crystal & system & theory & remark & result \\
\hline
GaEt3 adsorbed on chlorinated rutile TiO2(110), with 2.6 terminal Cl and 2.6 bridging Cl per nm² & coverage 0.87 per nm², intact & RPBE-D3//r2SCAN+rVV10 & not checked against measurements; depends on the slab's thickness; at best metastable, as a reacted form is lower in r2SCAN+rVV10 & energy of adsorption, negative when adsorption is favorable -1.08 eV \\
adsorbed WCl$_{5}$ on the Si$_{0.5}$Ge$_{0.5}$(100)-2×1 surface with singly Cl-terminated dimers (one Cl per dimer atom) & coverage 0.82 per nm², intact & RPBE-D3//r2SCAN+rVV10 & not checked against measurements; one random arrangement of the alloy & energy of adsorption, negative when adsorption is favorable -0.38 eV \\
InMe3 adsorbed on GaAs(100)-(2×2), ending in As dimers with one H each & coverage 0.78 per nm², intact & ωB97M-V//r2SCAN+rVV10 & not checked against measurements; at best metastable, as a reacted form is lower in r2SCAN+rVV10 & energy of adsorption, negative when adsorption is favorable -0.91 eV \\
TiCpCl3 adsorbed on Al-terminated Al3Ti(110) precovered with 17.1 Al per nm² & 1.4 nm² cell & rev-vdW-DF2 & this method missed its lab check on clean surfaces & E$_{ad}$ (negative = bound) -0.77 eV; change in E$_{ads}$ with respect to the pristine surface (positive = less strongly bound) 0.16 eV \\